Calculated properties

When the V_O–N_O complex in monoclinic InGaZnO4 (IGZO) in No. 10 (ordered alloy) is calculated with PBE0 (remark: N_O–v_O(+6) may not be converged; the host may rearrange around N_O–v_O(+4); N_O–v_O(+4) may not be converged), the transition level above valence band (+6/+4) is 0.93 eV.

We ran HSE06 on the (1 1 0) half-Heusler ScPtSb surface (ScPtSb-terminated, with ScPtSb beneath, from the bulk band edges) and found that its electron affinity is 3.1 eV.

When a random alloy of MgSi0.75Ge0.25N2 in Pna21 is calculated with HSE06, the calculated band gap is 5.2 eV.

When Zr on Y's site in Y2O2Te in I4/mmm is calculated with HSE06 (remark: further charges may be stable), the transition level above valence band (+1/0) is 1.58 eV and the transition level below conduction band (+1/0) is 0.07 eV.

We ran DD-RSH-CAM on Cu on Zr's site in ZrO2 in Pca21 (remark: further charges may be stable) and found that its transition level above valence band (-2/-3) is 5.31 eV and its transition level below conduction band (-2/-3) is 1.14 eV.

When Sn_In in cubic spinel zinc indium sulfide is calculated with r2SCAN with HSE06 band edges (remark: further charges may be stable), the unpaired electrons (charge +1) is 0.00 and the unpaired electrons (charge 0) is 1.

We ran r2SCAN+rVV10 with HSE06 band edges on O_Cl in orthorhombic CsAgCl2 in No. 63 (4c (0, 0.72, 0.25)) (remark: further charges may be stable) and found that its unpaired electrons (charge 0) is 1 and its unpaired electrons (charge -1) is 0.00.

When the (0 1 1) orthorhombic LiB6C surface in No. 38 (B-terminated, with 2 B and Li beneath, from the bulk band edges) is calculated with HSE06, the ionization energy is 6.1 eV.